Relaxed structures from a DFT study of an adlayer of dmap on Al/Cu-terminated θ-CuAl2(101)

They can include metastable forms and reference structures, such as a clean host or a free molecule. Learned potentials proposed many of the starting structures, and made any amorphous part.

A slab (Al64C10Cu32H24N2O2), relaxed in rev-vdW-DF2 with the first 40 atoms held:
134
Lattice="14.366 0 0 -5.9777 13.0633 0 0 0 27.5" pbc="T T F"
Al 4.841 0.175 6
Al 9.481 1.808 6
Al -0.245 3.441 6
Al 4.395 5.074 6
Al 9.035 6.707 6
Al -0.691 8.339 6
Al 3.949 9.972 6
Al 8.589 11.605 6
Cu 0.677 1.055 6.348
Cu 5.317 2.688 6.348
Cu 9.958 4.321 6.348
Cu 0.232 5.954 6.348
Cu 4.872 7.587 6.348
Cu 9.512 9.22 6.348
Cu -0.214 10.852 6.348
Cu 4.426 12.485 6.348
Al 12.49 0.901 6.696
Al 2.764 2.534 6.696
Al 7.404 4.167 6.696
Al -2.322 5.8 6.696
Al 2.318 7.433 6.696
Al 6.958 9.066 6.696
Al -2.768 10.699 6.696
Al 1.872 12.332 6.696
Al 7.045 1.556 7.896
Al 11.685 3.189 7.896
Al 1.959 4.822 7.896
Al 6.599 6.455 7.896
Al -3.127 8.088 7.896
Al 1.513 9.721 7.896
Al 6.153 11.353 7.896
Al -3.573 12.986 7.896
Cu 4.492 1.402 8.244
Cu 9.132 3.035 8.244
Cu -0.594 4.668 8.244
Cu 4.046 6.301 8.244
Cu 8.686 7.934 8.244
Cu -1.04 9.567 8.244
Cu 3.6 11.2 8.244
Cu 8.24 12.833 8.244
Al 10.045 0.638 8.569
Al 0.353 2.269 8.642
Al 4.942 3.921 8.58
Al 9.584 5.546 8.578
Al -0.123 7.186 8.589
Al 4.482 8.825 8.588
Al 9.135 10.444 8.583
Al -0.59 12.088 8.614
Al 12.46 0.858 9.741
Al 7.391 4.124 9.731
Al -2.789 10.653 9.725
Al 2.799 2.511 9.812
Al -2.343 5.743 9.762
Al 2.3 7.383 9.799
Al 6.926 9.005 9.768
Al 1.842 12.276 9.783
Cu 8.311 1.719 10.105
Cu -1.45 3.354 10.145
Cu -1.919 8.26 10.133
Cu 7.372 11.515 10.128
Cu 3.66 0.154 10.235
Cu 3.209 4.981 10.216
Cu 7.814 6.624 10.155
Cu 2.737 9.936 10.226
Al 5.793 1.559 10.449
Al 0.588 4.859 10.436
Al 10.364 3.189 10.498
Al 9.89 8.059 10.519
Al 0.198 9.718 10.502
Al 4.829 11.332 10.544
Al -4.886 12.946 10.517
Al 5.264 6.365 10.553
Al 10.002 0.63 11.608
Al -0.264 7.123 11.624
Al 4.482 8.736 11.553
Al 9.087 10.393 11.644
Al -0.53 12.028 11.63
Al 0.213 2.145 11.656
Al 9.496 5.477 11.671
Al 4.918 3.757 11.751
Cu 7.455 0.406 12.025
Cu 12.061 2.002 12.043
Cu 2.09 3.656 11.978
Cu 6.973 5.223 12.043
Cu -2.77 6.871 12.033
Cu 1.871 8.439 12.033
Cu 6.578 10.152 12.045
Cu -3.139 11.752 11.962
Al 7.621 2.891 12.285
Al -2.777 9.369 12.32
Al 6.666 12.702 12.282
Al 12.066 4.493 12.356
Al 2.185 6.078 12.374
Al 6.942 7.735 12.365
Al 2.947 1.338 12.464
Al 2.586 11.381 12.617
O 4.183 2.68 13.182
O 1.827 9.94 13.42
H -4.893 12.658 14.394
H 10.475 0.335 14.609
N 2.719 0.925 14.567
H 0.636 1.311 14.613
C 4.344 2.783 14.618
H 5.506 4.613 14.634
H 5.339 11.172 14.56
H -2.622 11.973 14.558
H 4.68 0.09 14.672
H -0.111 8.567 14.724
H 4.262 9.77 14.695
H -0.492 10.306 14.719
N 3.29 11.665 14.718
H 8.734 0.643 14.837
H 3.744 4.858 14.797
C 1.622 9.856 14.826
C 1.338 0.525 14.924
H 5.216 2.158 14.89
H 2.238 2.921 14.994
C -2.319 12.928 15.01
C 4.586 4.208 15.081
C 4.436 10.792 15.057
C 3.591 13.051 15.125
C 3.06 2.218 15.212
H 2.263 9.043 15.223
C 0.171 9.54 15.151
H 1.277 11.954 15.206
C 2.061 11.201 15.404
H 1.259 0.364 16.013
H -2.34 12.845 16.112
H 9.73 0.041 16.217
H 4.698 4.229 16.176
H 0.013 9.499 16.241
H 4.594 10.774 16.151
H 3.142 2.09 16.307
H 2.226 11.141 16.497

A slab (Al64C10Cu32H24N2O2), relaxed in rev-vdW-DF2 with the first 40 atoms held:
134
Lattice="14.366 0 0 -5.9777 13.0633 0 0 0 27.5" pbc="T T F"
Al 4.841 0.175 6
Al 9.481 1.808 6
Al -0.245 3.441 6
Al 4.395 5.074 6
Al 9.035 6.707 6
Al -0.691 8.339 6
Al 3.949 9.972 6
Al 8.589 11.605 6
Cu 0.677 1.055 6.348
Cu 5.317 2.688 6.348
Cu 9.958 4.321 6.348
Cu 0.232 5.954 6.348
Cu 4.872 7.587 6.348
Cu 9.512 9.22 6.348
Cu -0.214 10.852 6.348
Cu 4.426 12.485 6.348
Al 12.49 0.901 6.696
Al 2.764 2.534 6.696
Al 7.404 4.167 6.696
Al -2.322 5.8 6.696
Al 2.318 7.433 6.696
Al 6.958 9.066 6.696
Al -2.768 10.699 6.696
Al 1.872 12.332 6.696
Al 7.045 1.556 7.896
Al 11.685 3.189 7.896
Al 1.959 4.822 7.896
Al 6.599 6.455 7.896
Al -3.127 8.088 7.896
Al 1.513 9.721 7.896
Al 6.153 11.353 7.896
Al -3.573 12.986 7.896
Cu 4.492 1.402 8.244
Cu 9.132 3.035 8.244
Cu -0.594 4.668 8.244
Cu 4.046 6.301 8.244
Cu 8.686 7.934 8.244
Cu -1.04 9.567 8.244
Cu 3.6 11.2 8.244
Cu 8.24 12.833 8.244
Al 10.021 0.654 8.589
Al 0.294 2.297 8.593
Al 4.949 3.913 8.575
Al -0.128 7.191 8.56
Al 4.528 8.796 8.641
Al 9.137 10.465 8.563
Al -0.592 12.079 8.585
Al 9.607 5.55 8.666
Al 12.473 0.861 9.726
Al 7.378 4.13 9.733
Al 2.291 7.389 9.726
Al -2.789 10.671 9.716
Al 2.739 2.48 9.772
Al -2.291 5.796 9.798
Al 6.982 9.048 9.795
Al 1.839 12.273 9.784
Cu 8.24 1.73 10.135
Cu 3.203 4.977 10.113
Cu 3.614 0.099 10.161
Cu -1.453 3.444 10.233
Cu -1.847 8.245 10.174
Cu 2.72 9.89 10.156
Cu 7.398 11.524 10.193
Cu 7.842 6.703 10.256
Al 9.902 8.234 10.409
Al 4.732 11.461 10.449
Al 5.699 1.521 10.525
Al 10.338 3.187 10.51
Al 0.685 4.835 10.462
Al 5.271 6.429 10.517
Al 0.169 9.675 10.545
Al -4.925 12.956 10.536
Al 0.261 2.241 11.596
Al 4.877 3.857 11.643
Al 9.532 5.457 11.65
Al 4.386 8.7 11.639
Al 9.912 0.661 11.688
Al -0.174 7.042 11.744
Al -0.687 12.006 11.664
Al 9.048 10.357 11.815
Cu 12.058 1.986 11.943
Cu 6.245 10.242 11.929
Cu 2.356 3.637 12.046
Cu 6.987 5.239 11.979
Cu -2.991 7.019 11.974
Cu 1.867 8.5 12.048
Cu 7.407 0.343 12.052
Cu -3.246 11.804 12.052
Al -2.635 9.481 12.249
Al 7.407 2.858 12.321
Al 2.498 6.154 12.265
Al 6.445 12.681 12.333
Al 2.722 1.232 12.367
Al 12.18 4.651 12.447
Al 1.845 11.004 12.37
Al 7.097 7.926 12.461
O -0.951 5.992 13.174
O 8.348 9.234 13.236
H 10.437 2.784 14.398
H 5.288 6.077 14.357
H 12.727 2.2 14.517
N 12.01 4.189 14.55
N 6.776 7.568 14.542
H 4.662 7.744 14.505
H -0.36 3.43 14.619
H 9.914 4.478 14.592
C -0.796 6.1 14.611
H 0.291 7.976 14.621
C 8.175 9.651 14.613
H 7.916 10.728 14.601
H 7.545 5.608 14.667
H 8.786 6.882 14.658
H -1.477 8.15 14.799
C 10.651 3.73 14.917
H 0.098 5.508 14.885
C 5.428 7.042 14.865
H 6.042 9.49 14.856
C -1.367 3.164 14.969
H 11.463 6.164 14.988
C 7.794 6.612 15.042
H -4.128 10.148 14.996
C -0.608 7.532 15.076
C 6.937 8.916 15.148
C -2.058 5.487 15.203
H 9.849 8.463 15.397
C 9.461 9.491 15.412
H 10.58 3.579 16.009
H 5.324 6.907 15.956
H -1.367 3.074 16.07
H 7.803 6.609 16.147
H -0.486 7.555 16.171
H -1.97 5.355 16.297
H 6.963 8.835 16.25
H 9.284 9.787 16.459

A slab (Al64C15Cu32H36N3O3), relaxed in rev-vdW-DF2 with the first 40 atoms held:
153
Lattice="14.366 0 0 -5.9777 13.0633 0 0 0 27.5" pbc="T T F"
Al 4.841 0.175 6
Al 9.481 1.808 6
Al -0.245 3.441 6
Al 4.395 5.074 6
Al 9.035 6.707 6
Al -0.691 8.339 6
Al 3.949 9.972 6
Al 8.589 11.605 6
Cu 0.677 1.055 6.348
Cu 5.317 2.688 6.348
Cu 9.958 4.321 6.348
Cu 0.232 5.954 6.348
Cu 4.872 7.587 6.348
Cu 9.512 9.22 6.348
Cu -0.214 10.852 6.348
Cu 4.426 12.485 6.348
Al 12.49 0.901 6.696
Al 2.764 2.534 6.696
Al 7.404 4.167 6.696
Al -2.322 5.8 6.696
Al 2.318 7.433 6.696
Al 6.958 9.066 6.696
Al -2.768 10.699 6.696
Al 1.872 12.332 6.696
Al 7.045 1.556 7.896
Al 11.685 3.189 7.896
Al 1.959 4.822 7.896
Al 6.599 6.455 7.896
Al -3.127 8.088 7.896
Al 1.513 9.721 7.896
Al 6.153 11.353 7.896
Al -3.573 12.986 7.896
Cu 4.492 1.402 8.244
Cu 9.132 3.035 8.244
Cu -0.594 4.668 8.244
Cu 4.046 6.301 8.244
Cu 8.686 7.934 8.244
Cu -1.04 9.567 8.244
Cu 3.6 11.2 8.244
Cu 8.24 12.833 8.244
Al 10.042 0.663 8.555
Al 0.335 2.271 8.638
Al 4.928 3.938 8.563
Al 9.572 5.563 8.589
Al -0.136 7.182 8.575
Al 9.138 10.463 8.562
Al 4.52 8.82 8.652
Al -0.568 12.079 8.658
Al 12.468 0.868 9.723
Al 7.388 4.141 9.683
Al 2.294 7.401 9.733
Al -2.793 10.669 9.699
Al 2.787 2.518 9.823
Al -2.349 5.751 9.776
Al 6.985 9.064 9.806
Al 1.898 12.322 9.796
Cu -1.901 8.248 10.102
Cu 3.627 0.159 10.249
Cu 8.311 1.711 10.169
Cu -1.483 3.372 10.154
Cu 3.185 4.998 10.193
Cu 7.809 6.701 10.237
Cu 2.744 9.976 10.235
Cu 7.421 11.512 10.176
Al 5.693 1.7 10.398
Al 4.817 11.491 10.404
Al 10.329 3.159 10.537
Al 0.537 4.927 10.462
Al 5.225 6.446 10.546
Al 9.947 8.103 10.467
Al 0.168 9.721 10.503
Al -4.927 12.954 10.56
Al 0.193 2.199 11.628
Al 9.515 5.495 11.603
Al 4.437 8.75 11.622
Al -0.26 7.204 11.698
Al -0.677 11.974 11.65
Al 9.956 0.566 11.783
Al 4.827 3.808 11.815
Al 9.09 10.3 11.764
Cu 6.916 5.231 11.932
Cu 7.142 0.473 11.967
Cu 12.018 2.011 12.047
Cu 2.067 3.729 11.971
Cu 1.876 8.546 11.965
Cu 6.285 10.295 11.992
Cu -3.225 11.751 11.971
Cu -2.761 6.902 12.051
Al 7.502 2.921 12.24
Al -2.581 9.419 12.248
Al 2.244 6.175 12.333
Al 6.628 12.741 12.272
Al 12.006 4.499 12.369
Al 7.083 7.925 12.419
Al 1.996 11.193 12.45
Al 2.873 1.38 12.455
O 4.163 2.632 13.236
O 8.36 9.186 13.197
O 3.224 12.544 13.203
H 5.078 6.346 14.149
H 0.678 0.023 14.213
H 7.404 5.417 14.379
H 0.184 9.389 14.425
H -2.978 12 14.437
N 6.831 7.45 14.52
N 2.518 0.994 14.579
H 10.47 1.446 14.65
H 0.547 1.752 14.603
H 4.817 8.046 14.578
H 2.456 8.787 14.569
C 8.549 9.193 14.626
N 1.767 10.779 14.584
H -0.323 11.09 14.574
C 3.359 12.66 14.636
C 4.36 2.604 14.662
H 8.741 6.527 14.711
H 3.743 10.011 14.686
H -4.606 10.957 14.677
H 8.705 1.665 14.803
H 5.743 4.244 14.759
C 5.415 7.156 14.807
C 1.076 0.822 14.851
H 5.143 1.848 14.87
C 7.688 6.318 14.943
H 9.394 8.514 14.851
C 0.398 10.342 14.931
H 4.237 12.052 14.929
H -1.628 13.042 14.898
H 4.031 4.698 15.028
H 6.472 9.445 15.037
C 2.731 9.749 15.026
H 8.02 11.257 14.956
H 1.248 12.77 14.973
C -2.703 12.876 15.044
C 9.555 1.028 15.096
H 2.307 3.021 15.062
C 4.8 3.936 15.224
C 7.248 8.682 15.218
C 8.857 10.572 15.163
C 2.075 12.081 15.217
C 3.022 2.204 15.257
H 0.912 0.571 15.915
H 5.283 6.871 15.866
H 7.571 6.142 16.028
H 0.301 10.213 16.025
H 2.717 9.663 16.129
H -2.91 12.687 16.114
H 9.662 1.053 16.193
H 3.09 2.038 16.35
H 4.954 3.854 16.312
H 7.334 8.503 16.308
H 9.032 10.528 16.25
H 2.143 11.97 16.317

A slab (Al64C15Cu32H36N3O3), relaxed in rev-vdW-DF2 with the first 40 atoms held:
153
Lattice="14.366 0 0 -5.9777 13.0633 0 0 0 27.5" pbc="T T F"
Al 4.841 0.175 6
Al 9.481 1.808 6
Al -0.245 3.441 6
Al 4.395 5.074 6
Al 9.035 6.707 6
Al -0.691 8.339 6
Al 3.949 9.972 6
Al 8.589 11.605 6
Cu 0.677 1.055 6.348
Cu 5.317 2.688 6.348
Cu 9.958 4.321 6.348
Cu 0.232 5.954 6.348
Cu 4.872 7.587 6.348
Cu 9.512 9.22 6.348
Cu -0.214 10.852 6.348
Cu 4.426 12.485 6.348
Al 12.49 0.901 6.696
Al 2.764 2.534 6.696
Al 7.404 4.167 6.696
Al -2.322 5.8 6.696
Al 2.318 7.433 6.696
Al 6.958 9.066 6.696
Al -2.768 10.699 6.696
Al 1.872 12.332 6.696
Al 7.045 1.556 7.896
Al 11.685 3.189 7.896
Al 1.959 4.822 7.896
Al 6.599 6.455 7.896
Al -3.127 8.088 7.896
Al 1.513 9.721 7.896
Al 6.153 11.353 7.896
Al -3.573 12.986 7.896
Cu 4.492 1.402 8.244
Cu 9.132 3.035 8.244
Cu -0.594 4.668 8.244
Cu 4.046 6.301 8.244
Cu 8.686 7.934 8.244
Cu -1.04 9.567 8.244
Cu 3.6 11.2 8.244
Cu 8.24 12.833 8.244
Al 10.04 0.662 8.556
Al 0.333 2.271 8.637
Al 4.927 3.938 8.563
Al 9.57 5.562 8.589
Al -0.137 7.181 8.575
Al 9.136 10.463 8.561
Al 4.52 8.819 8.652
Al -0.57 12.079 8.658
Al 12.467 0.866 9.724
Al 7.387 4.138 9.684
Al 2.292 7.401 9.733
Al -2.794 10.667 9.697
Al 2.786 2.519 9.82
Al -2.351 5.75 9.776
Al 6.985 9.062 9.807
Al 1.896 12.322 9.796
Cu -1.903 8.246 10.101
Cu 3.622 0.158 10.249
Cu 8.309 1.71 10.17
Cu -1.485 3.371 10.154
Cu 3.183 4.998 10.193
Cu 7.806 6.698 10.237
Cu 2.741 9.974 10.233
Cu 7.419 11.51 10.176
Al 5.69 1.698 10.399
Al 4.815 11.49 10.404
Al 10.327 3.156 10.537
Al 0.534 4.928 10.461
Al 5.223 6.444 10.545
Al 9.945 8.1 10.467
Al 0.166 9.719 10.502
Al -4.931 12.951 10.559
Al 0.189 2.199 11.625
Al 9.511 5.492 11.604
Al 4.433 8.75 11.62
Al -0.68 11.973 11.644
Al -0.263 7.204 11.699
Al 9.951 0.562 11.786
Al 4.82 3.804 11.817
Al 9.082 10.292 11.771
Cu 6.912 5.226 11.93
Cu 7.139 0.47 11.966
Cu 12.015 2.007 12.046
Cu 2.062 3.73 11.969
Cu 1.874 8.547 11.965
Cu 6.283 10.292 11.992
Cu -3.23 11.743 11.967
Cu -2.763 6.898 12.051
Al 7.492 2.916 12.244
Al -2.59 9.413 12.247
Al 2.238 6.175 12.332
Al 6.621 12.737 12.273
Al 2.86 1.376 12.446
Al 12.002 4.496 12.369
Al 7.072 7.917 12.417
Al 1.989 11.189 12.449
O 4.144 2.628 13.237
O 8.353 9.168 13.201
O 3.219 12.534 13.204
H 5.038 6.353 14.137
H -5.302 13.043 14.189
H 7.353 5.398 14.371
H 0.144 9.408 14.418
H -2.98 11.99 14.427
N 6.803 7.438 14.515
N 2.497 0.979 14.563
H 0.515 1.706 14.581
H 4.796 8.057 14.56
H 2.411 8.782 14.575
C 8.541 9.159 14.63
N 1.741 10.781 14.583
H -0.345 11.115 14.554
C 3.351 12.648 14.638
H 10.482 1.42 14.658
C 4.323 2.607 14.665
H 8.699 6.49 14.722
H 3.708 9.994 14.711
H -4.583 10.902 14.704
C 1.058 0.784 14.83
H 8.72 1.659 14.805
H 5.69 4.258 14.774
C 5.382 7.161 14.794
H 9.376 8.465 14.849
H 5.111 1.86 14.887
C 7.642 6.294 14.941
C 0.365 10.361 14.921
H 4.222 12.029 14.934
H -1.637 13.046 14.879
H 2.26 3.003 15.042
H 3.971 4.7 15.016
H 6.467 9.436 15.035
C 2.689 9.741 15.037
H 8.047 11.228 14.976
H 1.24 12.779 14.966
C -2.71 12.87 15.029
C 9.561 1.012 15.1
C 2.982 2.195 15.246
C 4.742 3.945 15.227
C 7.232 8.662 15.217
C 8.871 10.527 15.18
C 2.06 12.082 15.215
H 0.894 0.529 15.893
H 5.24 6.88 15.854
H 7.512 6.115 16.025
H 0.257 10.238 16.014
H 2.659 9.654 16.14
H -2.911 12.682 16.101
H 9.665 1.035 16.197
H 3.04 2.03 16.34
H 4.882 3.87 16.318
H 7.313 8.48 16.306
H 9.039 10.471 16.268
H 2.121 11.973 16.315

A slab (Al64C15Cu32H36N3O3), relaxed in rev-vdW-DF2 with the first 40 atoms held:
153
Lattice="14.366 0 0 -5.9777 13.0633 0 0 0 27.5" pbc="T T F"
Al 4.841 0.175 6
Al 9.481 1.808 6
Al -0.245 3.441 6
Al 4.395 5.074 6
Al 9.035 6.707 6
Al -0.691 8.339 6
Al 3.949 9.972 6
Al 8.589 11.605 6
Cu 0.677 1.055 6.348
Cu 5.317 2.688 6.348
Cu 9.958 4.321 6.348
Cu 0.232 5.954 6.348
Cu 4.872 7.587 6.348
Cu 9.512 9.22 6.348
Cu -0.214 10.852 6.348
Cu 4.426 12.485 6.348
Al 12.49 0.901 6.696
Al 2.764 2.534 6.696
Al 7.404 4.167 6.696
Al -2.322 5.8 6.696
Al 2.318 7.433 6.696
Al 6.958 9.066 6.696
Al -2.768 10.699 6.696
Al 1.872 12.332 6.696
Al 7.045 1.556 7.896
Al 11.685 3.189 7.896
Al 1.959 4.822 7.896
Al 6.599 6.455 7.896
Al -3.127 8.088 7.896
Al 1.513 9.721 7.896
Al 6.153 11.353 7.896
Al -3.573 12.986 7.896
Cu 4.492 1.402 8.244
Cu 9.132 3.035 8.244
Cu -0.594 4.668 8.244
Cu 4.046 6.301 8.244
Cu 8.686 7.934 8.244
Cu -1.04 9.567 8.244
Cu 3.6 11.2 8.244
Cu 8.24 12.833 8.244
Al 10.013 0.67 8.56
Al 0.294 2.297 8.586
Al 4.948 3.918 8.578
Al -0.137 7.199 8.566
Al 9.153 10.457 8.554
Al -0.565 12.068 8.632
Al 9.609 5.553 8.654
Al 4.514 8.815 8.663
Al 12.473 0.876 9.672
Al 7.381 4.139 9.733
Al 2.292 7.412 9.719
Al -2.79 10.659 9.727
Al 2.734 2.488 9.779
Al -2.292 5.792 9.817
Al 6.985 9.047 9.794
Al 1.887 12.311 9.803
Cu 3.18 4.989 10.108
Cu 3.598 0.106 10.153
Cu 8.269 1.735 10.179
Cu -1.47 3.431 10.234
Cu 7.834 6.703 10.236
Cu -1.856 8.239 10.179
Cu 7.422 11.501 10.16
Cu 2.731 9.959 10.267
Al 9.91 8.209 10.408
Al 4.799 11.488 10.4
Al 5.607 1.685 10.453
Al 10.311 3.181 10.541
Al 0.662 4.841 10.475
Al 5.254 6.46 10.505
Al -4.929 12.95 10.537
Al 0.163 9.677 10.565
Al 0.236 2.226 11.598
Al 9.521 5.476 11.642
Al -0.704 11.99 11.612
Al 4.825 3.949 11.71
Al 4.406 8.708 11.666
Al 9.918 0.549 11.78
Al -0.204 7.018 11.801
Al 9.068 10.353 11.778
Cu 7.132 0.47 11.926
Cu 12.001 1.958 11.924
Cu 6.961 5.281 11.97
Cu -2.986 7.016 12.002
Cu 1.855 8.498 12.011
Cu 6.261 10.264 11.956
Cu -3.239 11.802 12.046
Cu 2.324 3.636 12.054
Al 6.628 12.718 12.218
Al 7.341 2.907 12.328
Al 2.491 6.159 12.26
Al -2.643 9.468 12.277
Al 2.726 1.23 12.369
Al 12.142 4.616 12.436
Al 7.081 7.921 12.455
Al 1.993 11.223 12.462
O -0.949 5.866 13.223
O 8.315 9.27 13.201
O 3.304 12.487 13.239
H 10.246 2.819 14.283
H -0.046 9.701 14.251
H 12.501 2.044 14.423
H 5.246 6.151 14.431
N 11.919 4.07 14.545
H -0.477 11.405 14.524
H 8.945 0.974 14.563
H 9.857 4.529 14.58
H 7.515 5.518 14.59
N 6.848 7.518 14.591
H 4.762 7.858 14.591
C 8.452 9.392 14.634
N 1.597 10.984 14.559
H -4.775 11.237 14.644
C 3.15 12.943 14.598
H -0.515 3.168 14.654
C -0.758 5.847 14.652
H 8.818 6.724 14.697
H 2.219 8.973 14.689
H 0.495 7.587 14.762
H 3.539 10.152 14.766
C 0.197 10.596 14.836
H 7.827 11.462 14.788
H 1.017 12.96 14.826
C 12.814 2.959 14.946
C 10.525 3.707 14.869
H 0.087 5.162 14.864
C 5.475 7.098 14.94
H 9.328 8.781 14.93
H 11.236 0.165 14.955
C 7.803 6.479 15.04
H -1.25 7.923 14.986
H 6.343 9.513 14.973
H 11.519 6.062 15.06
C 2.512 9.951 15.097
C 8.674 10.824 15.088
C 1.859 12.322 15.142
C -2.055 5.314 15.241
C -0.436 7.216 15.212
C 7.167 8.821 15.219
C 4.411 12.705 15.421
H 4.683 11.644 15.492
H 10.421 3.495 15.95
H 0.06 10.393 15.914
H 12.757 2.809 16.041
H 5.38 6.965 16.034
H 7.787 6.401 16.143
H 2.465 9.934 16.202
H 8.776 10.855 16.185
H 1.868 12.263 16.246
H -1.966 5.137 16.331
H -0.299 7.158 16.304
H 7.234 8.714 16.319
H 10.246 0.039 16.44

A slab (Al64C15Cu32H36N3O3), relaxed in rev-vdW-DF2 with the first 40 atoms held:
153
Lattice="14.366 0 0 -5.9777 13.0633 0 0 0 27.5" pbc="T T F"
Al 4.841 0.175 6
Al 9.481 1.808 6
Al -0.245 3.441 6
Al 4.395 5.074 6
Al 9.035 6.707 6
Al -0.691 8.339 6
Al 3.949 9.972 6
Al 8.589 11.605 6
Cu 0.677 1.055 6.348
Cu 5.317 2.688 6.348
Cu 9.958 4.321 6.348
Cu 0.232 5.954 6.348
Cu 4.872 7.587 6.348
Cu 9.512 9.22 6.348
Cu -0.214 10.852 6.348
Cu 4.426 12.485 6.348
Al 12.49 0.901 6.696
Al 2.764 2.534 6.696
Al 7.404 4.167 6.696
Al -2.322 5.8 6.696
Al 2.318 7.433 6.696
Al 6.958 9.066 6.696
Al -2.768 10.699 6.696
Al 1.872 12.332 6.696
Al 7.045 1.556 7.896
Al 11.685 3.189 7.896
Al 1.959 4.822 7.896
Al 6.599 6.455 7.896
Al -3.127 8.088 7.896
Al 1.513 9.721 7.896
Al 6.153 11.353 7.896
Al -3.573 12.986 7.896
Cu 4.492 1.402 8.244
Cu 9.132 3.035 8.244
Cu -0.594 4.668 8.244
Cu 4.046 6.301 8.244
Cu 8.686 7.934 8.244
Cu -1.04 9.567 8.244
Cu 3.6 11.2 8.244
Cu 8.24 12.833 8.244
Al 10.013 0.67 8.56
Al 0.294 2.297 8.586
Al 4.949 3.918 8.579
Al -0.136 7.199 8.566
Al 9.153 10.457 8.554
Al -0.564 12.068 8.632
Al 9.609 5.553 8.654
Al 4.514 8.815 8.663
Al 12.473 0.877 9.671
Al 7.381 4.139 9.733
Al 2.293 7.412 9.719
Al -2.789 10.659 9.727
Al 2.734 2.488 9.779
Al -2.292 5.792 9.816
Al 6.985 9.047 9.794
Al 1.888 12.311 9.804
Cu 3.181 4.989 10.108
Cu 3.599 0.106 10.153
Cu 8.27 1.735 10.179
Cu -1.47 3.431 10.234
Cu 7.835 6.703 10.237
Cu -1.856 8.239 10.179
Cu 7.422 11.501 10.159
Cu 2.732 9.959 10.267
Al 9.909 8.21 10.408
Al 4.8 11.488 10.4
Al 5.608 1.684 10.453
Al 10.311 3.181 10.541
Al 0.663 4.842 10.475
Al 5.254 6.46 10.506
Al -4.929 12.95 10.536
Al 0.163 9.678 10.566
Al 0.236 2.227 11.597
Al 9.521 5.476 11.643
Al -0.703 11.991 11.612
Al 4.825 3.948 11.71
Al 4.406 8.709 11.667
Al 9.919 0.549 11.78
Al -0.203 7.02 11.799
Al 9.068 10.353 11.779
Cu 7.134 0.47 11.927
Cu 12.001 1.959 11.924
Cu 6.962 5.28 11.97
Cu -2.987 7.017 12.002
Cu 1.856 8.5 12.013
Cu 6.261 10.264 11.956
Cu -3.239 11.803 12.046
Cu 2.325 3.637 12.054
Al 6.631 12.719 12.217
Al 7.342 2.906 12.328
Al 2.491 6.16 12.261
Al -2.643 9.468 12.276
Al 2.726 1.231 12.369
Al 12.143 4.618 12.435
Al 7.081 7.921 12.456
Al 1.994 11.223 12.465
O -0.95 5.872 13.22
O 8.315 9.271 13.202
O 3.309 12.484 13.238
H 10.262 2.81 14.287
H -0.055 9.717 14.257
H 12.521 2.049 14.424
H 5.247 6.148 14.431
N 11.927 4.072 14.545
H -0.474 11.424 14.529
H 8.964 0.97 14.566
H -0.501 3.182 14.645
H 9.862 4.517 14.585
H 7.517 5.516 14.59
N 6.849 7.517 14.592
H 4.762 7.855 14.591
C 8.452 9.391 14.635
N 1.597 10.988 14.563
H -4.777 11.238 14.646
C 3.162 12.939 14.598
C -0.76 5.859 14.65
H 8.819 6.724 14.697
H 2.208 8.974 14.696
H 0.481 7.607 14.755
H 3.534 10.145 14.773
C 0.194 10.61 14.842
H 7.824 11.461 14.79
H 1.029 12.969 14.829
C 12.831 2.967 14.944
C 10.536 3.7 14.872
H 0.089 5.181 14.864
C 5.476 7.096 14.941
H 9.328 8.781 14.93
H 11.25 0.151 14.952
C 7.804 6.478 15.04
H -1.266 7.932 14.977
H 6.342 9.511 14.974
H 11.516 6.062 15.058
C 2.506 9.951 15.103
C 8.672 10.823 15.09
C 1.867 12.326 15.145
C -2.054 5.319 15.24
C -0.447 7.231 15.205
C 7.167 8.819 15.22
C 4.424 12.692 15.418
H 4.692 11.629 15.483
H 0.056 10.409 15.92
H 12.781 2.82 16.039
H 10.437 3.486 15.953
H 5.381 6.962 16.034
H 7.788 6.4 16.143
H 2.458 9.935 16.208
H 8.774 10.854 16.187
H 1.877 12.268 16.249
H -1.963 5.144 16.329
H -0.31 7.178 16.298
H 7.234 8.712 16.32
H 10.262 0.02 16.439
